Cd₄ZnS₄Se in No. 160 was studied in Stillinger-Weber (force field), where its polycrystalline shear modulus in the Voigt-Reuss-Hill approximation equals 40.23 GPa, its polycrystalline Young's modulus (Hill) equals 99.78 GPa, its C11 equals 120.9 GPa, its C12 equals 36.92 GPa, its C13 equals 33.73 GPa and its C33 equals 125.1 GPa.
Within PET-OMat-S (machine-learned potential), Cd2HgSeTe2 in I-4m2 is found to have a polycrystalline shear modulus in the Voigt-Reuss-Hill approximation of 14.16 GPa, a polycrystalline Young's modulus (Hill) of 37.67 GPa, a Poisson's ratio (Voigt–Reuss–Hill average) of 0.330, a longitudinal sound speed in the polycrystalline material of 3.017 km s⁻¹, a transverse sound velocity v_t of the polycrystalline aggregate of 1.520 km s⁻¹ and a Θ_D (elastic) of 156.2 K.